DFT results

Q: What does DFT-r2SCAN give for an In atom (bonded to 4 O and 1 H; to 5 O without the defect; 1.98 Å from the defect) at an O vacancy holding one H (charge +1; as H on metal; the missing O was bonded to 4 In; nearest metals In at 2.1 Å, In at 2.2 Å, In at 2.3 Å, Ga at 3.3 Å and In at 3.6 Å) in indium gallium oxide (amorphous, 1 In per 2 Ga) (remark: such values missed their lab check, which had only other elements; a learned potential made the glass)?
A: The ¹¹⁵In C_Q is -368 MHz and the electric-field-gradient (EFG) asymmetry η is 0.24.

Q: What does r2SCAN+rVV10 give for the etch step (*Si)SiH2F + HF(g) → *SiH + SiH2F2(g) (HF breaking the last Si-Si back bond) on Si(111), with one H on each top Si atom (1.15 nm² cell)?
A: The length of the newly formed Si-H bond in the product is 1.50 Å.

Task: estimate the ωB97M-V//PBE0-D3(BJ) result for the gas-phase reaction YCp2(OMe) → YCp2 + OMe (remark: not checked against measurements).
Answer: ΔH_diss(298 K) of the bond 479.9 kJ/mol, reaction Gibbs free energy at 298 K and 1 bar 435 kJ/mol, reaction Gibbs free energy at 500 K and 1 bar 402 kJ/mol and reaction Gibbs free energy at 700 K and 1 bar 368 kJ/mol

Q: What does DFT-HSE06 give for a Si dangling bond (backed by three O) near the interface of SiO2 on Si(001) under 1.5% biaxial compression (3.3 Å into the amorphous SiO2 from interface 2) (remark: one site in one model; this method missed its lab check)?
A: The Fermi-contact term A_iso for Si-29, atom of highest spin density, q = 0 is -1112.3 MHz.

Q: What does RPBE on r2SCAN geometries give for a substitutional W impurity at the Si site in CoSi2 in #225 (remark: not checked against measurements)?
A: The solution energy of W relative to bulk W and bulk Si is 0.87 eV.

Task: estimate the B3LYP-D4/C-PCM result for the aqueous cleavage of the Si-C bond of Si(OH)3-CH2OH (a cluster model of a low-k film, as made or after a plasma) by F⁻ (3 further explicit waters, etchant at 1 mol/L, associative path) (remark: this method missed its lab check).
Answer: increase in Gibbs energy at 25 °C across the pair of points setting the barrier in ωB97M-V 159.0 kJ/mol

Task: estimate the r2SCAN+rVV10 result for a free-standing (100) film of 6 cation layers cut from monoclinic (P21/c) Hf0.5Zr0.5O2 (Hf and Zr in alternate planes, with 1 × (3 O replaced by 2 N) on each face per 27 Å² cell) (remark: not checked against measurements).
Answer: cation layer 1 effective coordination number (layers numbered from the surface, mean of top and bottom) 4.6, cation layer 2 effective coordination number (layers numbered from the surface, mean of top and bottom) 6.6 and cation layer 3 effective coordination number (layers numbered from the surface, mean of top and bottom) 6.8

Q: What does ωB97M-V/C-PCM//B3LYP-D4 give for F⁻-induced Sc–N bond scission in the ScN model cluster Sc(OH)2(H2O)-NHSc(OH)2(H2O) in water (3 further explicit waters, etchant at 1 mol/L, a path on which the metal first binds the new group) (remark: this method missed its lab check; the metal has fewer neighbors than in many solids, so may react far more easily than its film; the metal may hold too few waters; ωB97M-V's barriers on metals are below measured ones; forms with a further bridge, which can be much lower, were left out)?
A: The Gibbs free energy of activation ΔG‡ at 25 °C for the greatest climb from the reactants or any previously reached minimum is 53.6 kJ/mol and the log₁₀(k_TST/s⁻¹) per bond (25 °C, [etchant] = 1 M) is 3.4.

Q: What does binary-encounter-Bethe (BEB) theory on Hartree-Fock orbitals with an ωB97M-V threshold give for gaseous GaH(OMe) (name: hydrido(methoxo)gallium) (remark: not checked against measurements)?
A: The total cross section for ionization by electron impact at 70 eV is 7.75 Å², the total cross section for ionization by electron impact at 100 eV is 7.67 Å², the total cross section for ionization by electron impact at 200 eV is 6.35 Å², the total cross section for ionization by electron impact at 500 eV is 3.97 Å² and the total cross section for ionization by electron impact at 1000 eV is 2.51 Å².

Task: estimate the rev-vdW-DF2 with HSE06 band edges result for a substitutional Au impurity at the Al site in zincblende AlAs in #216 (with the pure elements as reservoirs) (remark: not checked against measurements).
Answer: formation energy (EF = Eg/2) 2.65 eV and stable charge state q at midgap EF -1 e

Q: What does LAK on r2SCAN geometries give for an O atom (bonded to 2 In, 1 Ga and 1 Zn; to 1 In, 1 Ga and 1 Zn without the defect; 2.32 Å from the defect) at an O vacancy holding two H (charge 0; as two H on metals; the missing O was bonded to 1 In, 2 Ga and 1 Zn; nearest metals Zn at 1.9 Å, Ga at 2.0 Å, In at 2.2 Å, Ga at 3.0 Å and Ga at 3.2 Å) in a-In–Ga–Zn–O with cation ratio In:Ga:Zn = 1:2:1 (remark: such values missed their lab check; a learned potential made the glass; includes a lasting rearrangement of the glass)?
A: The ¹⁷O C_Q is -2.32 MHz.

Task: estimate the B3LYP-D4/C-PCM with no outer waters result for the Ge(C4H3O6)(OH)3²⁻ ion in water solution (trigonal bipyramidal, singlet, ligand bound by 1 alcohol O and 1 carboxyl O, protonated at alcohol O; ligand, in any protonation state: L-tartrate).
Answer: bond length from Ge to the ligand's alcohol O 1.817 Å, length of the bond between Ge and the carboxyl O of the ligand 2.027 Å, min. bond length (Ge-OH) 1.806 Å and d_max(Ge–OH) 1.839 Å

Task: estimate the r2SCAN ΔSCF result for an O atom (of a hydroxyl; neighbours In at 2.04 Å (which has 5 O), In at 2.16 Å (6 O); H at 0.984 Å; 0.98 Å from the defect) at interstitial H (charge -1; as a hydroxyl; nearest metals In at 2.6 Å, In at 2.7 Å, In at 2.9 Å, In at 2.9 Å and Ga at 3.2 Å) in a-In–Ga–Zn–O with cation ratio In:Ga:Zn = 3:2:1 (remark: a learned potential made the glass; it may ionize in a larger cell; metals trap two of the electrons, and in HSE06 such forms are almost never as stable as charge +1; without the cell's charged background, about 0.2 eV higher per unit of positive charge).
Answer: ΔBE(O 1s) relative to the O mean in the defect-free film 1.28 eV

Task: estimate the DFT-r2SCAN result for a substitutional F impurity at the N site next to a substitutional Sn impurity at the Ga site in wurtzite GaN (charge +1, atom: Sn with 3 N at 2.12 Å and 1 F at 2.75 Å, part of the defect).
Answer: ground-state Bader charge of Sn 1.18 e

Task: estimate the DFT-r2SCAN result for a Zn atom (neighbours O at 1.94, 1.98, 2.09, 2.18 and 2.27 Å; nearest metal Ga at 2.94 Å; 7.83 Å from the defect) at an O vacancy holding one H (charge 0; as H on metal; the missing O was bonded to 1 Ga and 3 Zn; nearest metals Ga at 1.8 Å, Zn at 1.9 Å, Zn at 2.2 Å, Zn at 2.7 Å and Zn at 3.3 Å) in a-In–Ga–Zn–O with cation ratio In:Ga:Zn = 1:3:6 (remark: not checked against measurements; a learned potential made the glass; the isotropic part lacks core polarization; this form is never the stable one in HSE06).
Answer: contact hyperfine coupling to the Zn-67 nucleus 8.6 MHz, zinc-67 principal hyperfine parameter A of smallest magnitude 8.2 MHz, ⁶⁷Zn HFC tensor principal value of intermediate magnitude 8.3 MHz and ⁶⁷Zn hyperfine principal value (largest in magnitude) 9.2 MHz

Q: What does optB88-vdW//rev-vdW-DF2 give for CH4* on the Si-terminated RhSi(011) surface (MnP structure type, axes b < a < c) (remark: the same calculation in rev-vdW-DF2 missed its lab check on binding energies)?
A: The Gibbs free energy change on adsorption (harmonic) at 200 °C and 10 Pa is 0.61 eV, the Gibbs free energy change on adsorption (harmonic) at 300 °C and 10 Pa is 0.77 eV and the Gibbs free energy change on adsorption (harmonic) at 400 °C and 10 Pa is 0.92 eV.

Q: What does PBEsol on HSE06 geometries give for Hf on In's site next to a vacancy of In in InGaZnO4 in P2/m (Ga and Zn ordered in rows, charge -1, spin 1/2, on the In site with 6 O at a mean 2.19 Å and the In site with 6 O at a mean 2.19 Å, about C1 symmetry, nucleus: In with 6 O at 2.09 to 2.27 Å, 2.23 Å from the atom with the most spin)?
A: The NQCC of ¹¹⁵In is 136 MHz and the site spin magnetisation (Voronoi-cell integration) is -0.004 electrons.

Q: What does non-spin-polarized r2SCAN+rVV10//rev-vdW-DF2 give for AlH(CH2CHCH2)* → AlH* + CH2CHCH2* on RhAl(110) (remark: the same calculation in rev-vdW-DF2 missed its lab check; these minima needn't be the lowest)?
A: The ΔE‡_fwd relative to the local minimum adjoining the TS on the reactant side is 0.784 eV and the barrier of the reverse reaction from the nearest minimum on the product side of the transition state is 0.440 eV.

Task: estimate the r2SCAN+rVV10 with PBEsol's Born charges and ε∞ result for an anatase TiO2 supercell of 12 formula units with 1 Ti replaced by Ca and 1 O vacancy (lowest arrangement found, stress-free, space group Cm, the ideal anatase cell's axes a ≤ b, single domain at 0 K and fixed strain) (remark: this method missed its lab check).
Answer: average total (electronic + ionic) dielectric constant 39.1, static dielectric constant along a 38.5, static κ along the b axis 55.5 and static dielectric tensor component εcc 23.2

Task: estimate the HSE06 on r2SCAN geometries result for SiGe (F-43m) with P on 3.12% of the Si sites (7.3×10²⁰ cm⁻³) (ordered alloy, periodic array of neutral dopants, at the undoped r2SCAN lattice, no spin-orbit coupling) (remark: this method missed its lab check).
Answer: calculated bandgap shift of the undoped host with the same number of added electrons and a uniform compensating background -0.026 eV, conductivity effective mass of the undoped host with an equal electron concentration in jellium 0.358 mₑ and unscreened plasma energy ħω_p of the undoped host at the same electron density in jellium 1.68 eV

Task: estimate the scalar-relativistic Hartree-Fock result for an isolated neutral Ne–Se atom pair (lowest electronic state found, relative to the separate atoms) (remark: not checked against measurements).
Answer: pair potential V(r) at r = 0.15 Å 11268.0 eV, pair potential V(r) at r = 0.2 Å 6532.6 eV, pair potential V(r) at r = 0.25 Å 4174.9 eV, pair potential V(r) at r = 0.3 Å 2743.7 eV, pair potential V(r) at r = 0.35 Å 1864.0 eV and pair potential V(r) at r = 0.4 Å 1305.7 eV

Q: What does ωB97M-V//ωB97X-D3(BJ) give for the gas-phase dissociative ionization e⁻ + Si2H5 → SiH3SiH⁺ + H + 2 e⁻ (remark: not checked against measurements)?
A: The thermodynamic energy threshold E_thr at 0 K is 11.16 eV.

Q: What does HSE06 ΔSCF on r2SCAN+rVV10 geometries give for a C atom (in C12H33HfN4; bonded to 2 H, N and C; C-N 1.48 Å, C-C 1.52 Å) of reacted Hf(NEtMe)4 (turned into C12H33HfN4 (with H from the slab, on O)) on amorphous SiO2 with 4.1 OH per nm² (coverage 0.69 per nm²) (remark: its lab check passed, but had no case like this; one small patch, and a learned potential made the glass; the surface is metastable, as it has a lower form; other products may be lower)?
A: The C 1s BE (vs. E_vac of the adsorbate-free surface, one-point calibration to experiment) is 290.91 eV.

Task: estimate the DFT-HSE06 result for a substitutional Hg dopant in diamond (C) (in its lowest form at each charge) (remark: the spin is unsure).
Answer: (0/-1) charge transition level above the VBM at -1.5% hydrostatic volume change 2.782 eV, (0/-1) charge transition level above the VBM at +1.5% hydrostatic volume change 2.739 eV, defect level (0/-1) above Ev with -2% biaxial strain in the (001) plane, in the energetically preferred orientation 2.754 eV, defect level (0/-1) above Ev with +2% biaxial strain in the (001) plane, in the energetically preferred orientation 2.398 eV, ε(0/-1) − E_VBM for the lowest-energy orientation under [110] uniaxial stress at -1% strain 2.693 eV and ε(0/-1) − E_VBM for the lowest-energy orientation under [110] uniaxial stress at +1% strain 2.746 eV

Task: estimate the PBE0-D3(BJ) result for the gas-phase reaction Al(CH3)Cl2 → Al(CH3)Cl + Cl (remark: not checked against measurements).
Answer: reaction enthalpy at 298 K 483.7 kJ/mol and reaction entropy at 298 K and 1 bar 140 J/(mol K)

Q: What does RPBE ΔSCF on r2SCAN+rVV10 geometries give for a C atom (in C6H16N, which has no bond to the surface; bonded to 3 H and C; one of 3 alike) of reacted NEt3 (turned into C6H16N (with H from the slab, with no bond to the surface)) on Ru(0001), with a full layer of H in fcc hollows (coverage 0.99 per nm²) (remark: its lab check passed, but had no case like this; other products may be lower; the hole is probably overscreened in this small cell; a charge-transfer final state, so the main line may lie higher)?
A: The C 1s core-level binding energy relative to EF (calibrated against one experimental peak) is 286.21 eV.

Q: What does RPBE ΔSCF on r2SCAN+rVV10 geometries give for a surface Ru atom (bonded to 6 Al and 4 Ru, and to N of the adsorbate; 0.2 Å above the adsorbate-free surface's top heavy atom) beside intact adsorbed HNEt2 on clean (110) surface of RuAl (coverage 1.00 per nm²) (remark: its lab check passed, but had no case like this; its calibration, in a metal, may not carry over)?
A: The Ru 3d5/2 core-level binding energy relative to EF (calibrated against one experimental peak) is 278.85 eV.

Q: What does r2SCAN with HSE06 band edges give for As on N's site in YAl3N4 in Cm (an ordered alloy, on the 2a site with 4 Al neighbours at a mean 2.02 Å) (remark: a lower state may be missing; a charge may not be stable)?
A: The zero-phonon transition energy for electron capture by the q = +1 defect is 2.78 eV, the Franck-Condon shift dFC for capture of an electron by a center of charge +1 is 0.51 eV, the avg. phonon energy (e⁻ capture at q = +1) is 64 meV, the lower bound on the electron–phonon coupling strength (Huang–Rhys S) for electron capture at defect charge +1 is 8.0, the classical energy barrier to non-radiative electron capture by the defect in charge state +1 is 2.52 eV and the free-to-bound emission linewidth at room temperature (electron capture in charge state +1) is 0.46 eV.

Q: What does RPBE on rev-vdW-DF2 geometries give for Zn single atom + V_S(top) + V_S(bottom), same column, in free-standing 1H-NbS2 monolayer (remark: not checked against measurements)?
A: The energy barrier for passing through the monolayer from the landing site is 2.04 eV.

Q: What does r2SCAN+rVV10 give for polar orthorhombic (Pca21) HfO2 with Ba on 3.12% of the cation sites and compensating vacancies on 1.56% of the O sites ((111) film at 0% biaxial strain, one quasi-random Hf31BaO63 cell) (remark: not checked against measurements)?
A: The ⟨ε^S⟩, static relative permittivity is 21.2, the ε⊥ (static, normal to the film plane, fixed strain) is 21.4, the ε∞ (mean) is 4.71, the static dielectric constant for E ∥ a (long axis), clamped cell is 19.2, the ε22^S (static) is 22.3 and the clamped static relative permittivity along the polar axis c is 22.2.

Task: estimate the rev-vdW-DF2 result for an adlayer of atomic Ta on Si-terminated TaSi2(10-12) (1.53 nm² cell) (remark: not checked against measurements; lies above a mixture of thinner and denser layers in rev-vdW-DF2).
Answer: average formation energy per adsorbed species at 2.0 per square nanometre, referred to solid tantalum 0.78 eV

Task: estimate the PBE0-D3(BJ) result for gaseous [ZrCl4]2.
Answer: μ 0.00 D, energy of the highest occupied molecular orbital -9.49 eV, calculated HOMO–LUMO gap 6.33 eV, zero point energy 28.3 kJ/mol, molar entropy under standard conditions of pressure, 298 K 576 J/(mol K) and harmonic frequency of the mode with the highest IR intensity 427 1/cm